DFT results

Formula & Space group & Case & Functional & Ionization potential [eV] \\
\hline
MgBeSe₂ & Cm, #8 & (010) surface plane, t_film = 9.6 Å & HSE06 hybrid DFT & 6.5 \\
Sr₂HfTe₄ & Pbam, #55 & (010) surface plane, t_film = 13.1 Å & MVS & 4.9 \\
BeZnS₂ & Pmc2₁, #26 & (010) surface plane, t_film = 6.3 Å & mTASK & 6.3 \\
In₃Al₂Sb₅ & I4̄m2, #119 & (100) surface plane, t_film = 4.5 Å & DFT-LDA & 5.0 \\
Mg₂AuGaSe₄ & I4̄2m, #121 & (100) surface plane, t_film = 5.9 Å & DFT-LDA & 5.9 \\
SbSeCl & C2/m, #12 & 2D sheet, 4L & rVV10 & 6.0 \\
Ge2PtSe2Te2 & C2/m & sheet, 3 layers & TASK & 5.4 \\
CdI₂ (cadmium iodide) & - & Hg-on-Cd substitution in a sheet, on 1 of 12 sublattice sites & vdW-DF2 & 6.6 \\